ZnAs$_2$ (#96), (001) face, 19.3 Å thick
functional: PBEsol+U
CBM depth below vacuum: 3.65 eV

Ca$_4$La$_3$YIr$_4$Zn$_4$ (#5)
functional: SevenNet-l3i5 (machine-learned potential)
formation energy from the elements: -0.51 eV per atom

Y$_2$Co$_2$Ga (#65), (100) face, 7.4 Å thick
functional: GAM
magnetic moment per atom: 0.35 Bohr magnetons per atom

In$_4$AlP$_2$Sb$_3$ (#5), (100) face, 14.6 Å thick
functional: PBEsol+D3
remark: doubtful: it includes the strain energy of another functional's geometry
surface formation energy: 0.85 J/m^2